compound  theory  remark  harmonic Gibbs free energy of adsorption at 10 Pa and 200 °C [eV]  harmonic Gibbs free energy of adsorption at 10 Pa and 300 °C [eV]  harmonic Gibbs free energy of adsorption at 10 Pa and 400 °C [eV]
SiCl3F adsorbed on Si/Ti-terminated C54-TiSi2(131) (axes a < b < c)  rev-vdW-DF2  this method missed its lab check on binding energies  0.48  0.73  0.97